{"compound": "YCrS3", "space_group": "Pnma", "method": "r2SCAN", "current spin polarization along the optimal direction [%]": 0.00, "maximum altermagnetic splitting ΔE_max [eV]": 0.00, "avg. altermagnetic splitting ΔE_avg [eV]": 0.000, "energy of the lowest non-altermagnetic order relative to the lowest altermagnetic order [meV per magnetic atom]": -1.6}
{"compound": "Ba2Co2O5", "space_group": "I4_1/amd", "method": "r2SCAN", "remark": "not an altermagnet", "current spin polarization along the optimal direction [%]": 0.00, "maximum altermagnetic splitting ΔE_max [eV]": 0.00, "avg. altermagnetic splitting ΔE_avg [eV]": 0.000}
{"compound": "Sc3MoN4", "space_group": "P2/c", "method": "r2SCAN", "remark": "not an altermagnet", "current spin polarization along the optimal direction [%]": 0.00, "maximum altermagnetic splitting ΔE_max [eV]": 0.00, "avg. altermagnetic splitting ΔE_avg [eV]": 0.000}
{"compound": "rutile vanadium(IV) oxide", "method": "r2SCAN+U", "remark": "not an altermagnet", "current spin polarization along the optimal direction [%]": 0.00, "maximum altermagnetic splitting ΔE_max [eV]": 0.00, "avg. altermagnetic splitting ΔE_avg [eV]": 0.000}
{"compound": "InV5O12", "space_group": "C2/c", "method": "r2SCAN+U", "remark": "not an altermagnet, but too close in energy to one to be ranked", "current spin polarization along the optimal direction [%]": 0.00, "maximum altermagnetic splitting ΔE_max [eV]": 0.00, "avg. altermagnetic splitting ΔE_avg [eV]": 0.000}
{"compound": "NaCrTe2", "space_group": "P63mc", "method": "r2SCAN", "current spin polarization along the optimal direction [%]": 0.00, "maximum altermagnetic splitting ΔE_max [eV]": 0.00, "avg. altermagnetic splitting ΔE_avg [eV]": 0.000, "energy of the lowest non-altermagnetic order relative to the lowest altermagnetic order [meV per magnetic atom]": -0.5}
{"compound": "manganese(II) pyrovanadate (Mn2V2O7)", "space_group": "Fdd2", "method": "r2SCAN+U", "remark": "not an altermagnet, but too close in energy to one to be ranked", "current spin polarization along the optimal direction [%]": 0.00, "maximum altermagnetic splitting ΔE_max [eV]": 0.00, "avg. altermagnetic splitting ΔE_avg [eV]": 0.000}
{"compound": "CaV5O7", "space_group": "P2_1", "method": "r2SCAN+U", "remark": "not an altermagnet", "current spin polarization along the optimal direction [%]": 0.00, "maximum altermagnetic splitting ΔE_max [eV]": 0.00, "avg. altermagnetic splitting ΔE_avg [eV]": 0.000}